When the aqueous cleavage of the Ga-As bond of GaCl2(H2O)-AsH2 (a cluster model of GaAs) by H3PO4 (3 further explicit waters, etchant at 1 mol/L, an alternative to the lowest path found, a path on which the metal first binds the new group) is calculated with LC-ωPBE-D3(BJ)/SMD//B3LYP-D4 (remark: this method missed its lab check; the metal has fewer neighbors than in many solids, so may react far more easily than its film; the metal may hold too few waters; ωB97M-V's barriers on metals are below measured ones), the maximum Gibbs energy rise from the reactants or any minimum to a later transition state at 25 °C is 44.0 kJ/mol.

When In–Sb bond cleavage in In(OH)2(H2O)-SbH2 (a cluster model of InSb) by H3PO4 in aqueous solution (3 additional explicit waters, etchant concentration 1 mol/L, via initial coordination of the entering group to the metal) is calculated with r²SCAN-D4/SMD//B3LYP-D4 (remark: this method missed its lab check; the metal has fewer neighbors than in many solids, so may react far more easily than its film; the metal may hold too few waters; ωB97M-V's barriers on metals are below measured ones), the maximum Gibbs energy rise from the reactants or any minimum to a later transition state at 25 °C is 114.0 kJ/mol and the decadic logarithm of the Eyring–Polanyi rate per bond in s⁻¹ at 25 °C with etchant at 1 mol dm⁻³ is -7.2.